First-principles data

At the HSE06 level, La4Mg3Ga in No. 166 (+3% uniaxial strain along [1-100]) shows a density of states within about 0.2 eV of the Fermi level of 0.920 states/eV per atom, an energy relative to the unstrained cell of 4.877 meV/atom and a uniaxial stress, positive in tension of 1.653 GPa. At the r2SCAN+D3(BJ) level, MoSbBi in No. 139 (at 4 GPa) (remark: doubtful) shows a density of states within about 0.2 eV of the Fermi level of 0.529 states/eV per atom.